Calculated properties

monoclinic silver ruthenium tantalum oxide AgRuTaO5 (space group P2_1/c)
functional: DFT (r2SCAN)
largest atomic moment: 0.97 μB
magnetisation: 0.00 T
lead of parallel spins over the best other order: -140 meV per magnetic atom

tetragonal Fe3MnSiB4 (space group P4_2mc)
functional: DFT (r2SCAN)
largest atomic moment: 2.13 μB
magnetisation: 1.10 T
size of the spin polarisation at Fermi level: 24 %
lead of parallel spins over the best other order: 18.9 meV per magnetic atom